Calculated properties

At the GAM level, a zinc dopant on a gallium site in AuGaZr$_6$ (space group Pm$\bar{3}$) (substitution level 1/4) (remark: doubtful: it includes the strain energy of another functional's geometry) shows a ΔE$_{sub}$ of 1.23 eV.
At the r2SCAN level, Ag$_2$Au$_3$Mg$_2$Pd$_5$ (space group C2/m) shows a mean bond length at the Au site for 12-fold coordination of 2.837 Å and a mean bond length at the Ag site for 12-fold coordination of 2.844 Å.
At the PBEsol level, Cr$_4$NbTa (space group I$\bar{4}$m2) shows a density of states N(E) averaged over approximately E$_F$ ± 0.4 eV of 1.091 states/eV per atom and an alloy formation enthalpy from the Fd$\bar{3}$m parent compounds TaCr$_2$ and NbCr$_2$ of -0.162 meV per atom.
At the PBEsol level, a silicon dopant on a tin site in CCaLa$_2$Sn (space group P2/m) (substitution level 1/6) shows a density of states N(E) averaged over approximately E$_F$ ± 0.4 eV of 0.370 states/eV per atom.